Simulation summary

With PBE0, we obtain for inverse spinel Zn$_2$SnO$_4$ [Imma, no. 74] a calculated smallest direct gap of 3.532 eV.
Calculations on Na$_2$N$_2$C$_2$SO [Pm, no. 6] with DD-r2SCANH yield a calculated smallest direct gap of 7.357 eV.
With DFT (PBEsol), we obtain for Sc$_2$AlN$_3$ [P$\bar{3}$m1, no. 164] a calculated smallest direct gap of 1.743 eV.
With hybrid DFT (HSE06), we obtain for Sn2STe [R-3m] (on the lattice of Pb2STe) a calculated smallest direct gap of 0.295 eV.
Calculations on Mg$_5$ZnO$_6$ [P4/mmm, no. 123] with hybrid DFT (HSE06) yield a calculated smallest direct gap of 5.533 eV.
Calculations on rock-salt CdS [Fm$\bar{3}$m, no. 225] (uniaxially strained by +1% along [111]) with DFT (PBEsol) (remark: doubtful: the gap is so narrow that the bands may be crossed or inverted) yield a calculated smallest direct gap of 1.733 eV. In the lab, unstrained CdS (P63mc) shows a band gap of 2.42 eV (bulk).
Calculations on Sc$_4$GaN$_5$ [C2/m, no. 12] with HISS yield a calculated smallest direct gap of 2.888 eV and a hole mass (harmonic mean over directions) of 0.469 m_e.
Calculations on MgBeSn$_2$As$_4$ [I$\bar{4}$, no. 82] with hybrid DFT (HSE06) yield a calculated smallest direct gap of 1.245 eV.
With DFT (LDA), we obtain for ScGeIO$_6$ [P312, no. 149] a calculated smallest direct gap of 1.549 eV.
Calculations on MgO [P3m1] with BEEF-vdW yield a calculated smallest direct gap of 3.616 eV. Measurements on MgO (rocksalt, Fm-3m) find a band gap of 7.5 eV (approximate value).
With DFT (r2SCAN), we obtain for Rb2InBiI6 [No. 146] (at 1 GPa) a calculated smallest direct gap of 0.926 eV.
With RS-DDH, we obtain for CN [Pnnm] (+0.8% biaxial strain in the (010) plane) a calculated smallest direct gap of 6.109 eV.